Computed values

N_O (next to 1 Ga) in Ca2 Ga1 Mn1 O5 (space group Cm) (sublattice concentration 1/20) was studied in r2SCAN+rVV10 (remark: doubtful: it includes the strain energy of another functional's geometry), where its substitution energy equals 3.85 eV. Within PET-MAD-S 1.6 (machine-learned potential), Si_As (site 1 of 2) in As1 Nb1 P1 Ta1 (space group Cc) (sublattice concentration 1/8) is found to have a substitution energy of 0.64 eV. Within GGA-PBEsol, Cu_Au in Au2 Nb3 (space group I4/mmm) (sublattice concentration 1/10) is found to have a substitution energy of 0.50 eV. As_Te in Pt1 Te1 (space group R-3m) (sublattice concentration 1/14) was studied in rVV10 (remark: doubtful), where its substitution energy equals 0.31 eV. W_Si (site 1 of 3) in HP2-SiS2 (space group P21/c) (sublattice concentration 1/12) was studied in PET-OMat-S (machine-learned potential), where its substitution energy equals 2.11 eV. Within GGA-PBEsol, Ba_Y (15-fold site) in Mn5Si3-type Y5Si3 (sublattice concentration 1/20) is found to have a substitution energy of 1.66 eV. Pb_Ga in C1 Ga1 Nb2 (space group R-3m) (sublattice concentration 1/7) was studied in r2SCAN+SOC, where its substitution energy equals 0.98 eV. Sc substituting for Hf in HfTiTe4 (space group Imma) (1 in 4) was studied in vdW-DF3-opt2 (remark: doubtful: it includes the strain energy of another functional's geometry), where its substitution energy equals -0.65 eV. Within GGA-PBEsol, Pd_Cu in Co1 Cu1 Ti1 (space group P4/nmm) (sublattice concentration 1/8) is found to have a substitution energy of -0.71 eV. Zr substituting for Sc in ScAu2AgGa2 (space group P-3m1) (1 in 6) was studied in r²SCAN, where its substitution energy equals 0.54 eV. Within r²SCAN, Cr_Si in Heusler MnFe2Si (sublattice concentration 1/8) (remark: doubtful) is found to have a substitution energy of 1.71 eV. F_O (3-fold site) in Ni5 O8 (space group R-3m) (sublattice concentration 1/16) was studied in r²SCAN (remark: doubtful: it includes the strain energy of another functional's geometry), where its substitution energy equals -1.35 eV. Within HSE, P_N in C1 Cr1 Mo2 N2 (space group P-6m2) (sublattice concentration 1/8) (remark: doubtful: it includes the strain energy of another functional's geometry) is found to have a substitution energy of -2.35 eV. Ga substituting for Zn in CdHg2ZnTe4 (space group P-42m) (1 in 4) was studied in GGA-PBEsol (remark: doubtful), where its substitution energy equals 0.45 eV. Br_Se (site 2 of 3) in Ba1 Se3 (space group P21212) (sublattice concentration 1/24) was studied in DFT-LDA (remark: doubtful: it includes the strain energy of another functional's geometry), where its substitution energy equals -1.28 eV. Pt_Cu in Al1 Cu2 Ti1 (space group P63/mmc) (sublattice concentration 1/16) was studied in WC (remark: doubtful: it includes the strain energy of another functional's geometry), where its substitution energy equals -1.49 eV. Nb_W in D019 WCo3 (space group P63/mmc) (sublattice concentration 1/6) was studied in r2SCAN+rVV10, where its substitution energy equals -0.59 eV. Au_Rh in Al3 Co1 Cu1 Rh1 (space group C2) (sublattice concentration 1/4) was studied in rMS-RPBEl (remark: doubtful: it includes the strain energy of another functional's geometry), where its substitution energy equals 1.59 eV. Within TM, Li_Si (site 1 of 2) in O2 Si1 (space group C2/m) (sublattice concentration 1/12) (remark: doubtful: it includes the strain energy of another functional's geometry) is found to have a substitution energy of 9.47 eV. Within MACE-MPA-0 (machine-learned potential), Sn substituting for Bi in BiTeO3I (space group P21/c) (1 in 4) (remark: doubtful: it includes the strain energy of another functional's geometry) is found to have a substitution energy of 0.34 eV. Si substituting for Ga in Hf3Ta2Ga3 (space group P63/mcm) (1 in 12) was studied in GGA-PBEsol, where its substitution energy equals -1.03 eV. Ga substituting for Cd in Mg3CdO4 (space group Pmn21) (1 in 4) was studied in PET-OMat-S (machine-learned potential), where its substitution energy equals -0.73 eV. Within MACE-MPA-0 (machine-learned potential), Mn_Fe in Fe1 Pt9 Rh2 (space group P4/mmm) (sublattice concentration 1/4) is found to have a substitution energy of -0.56 eV. Cd_Se (site 1 of 2) in β-SeO2 (space group Pmc21) (sublattice concentration 1/16) was studied in HSE06+D3(BJ) (remark: doubtful: it includes the strain energy of another functional's geometry), where its substitution energy equals 0.30 eV.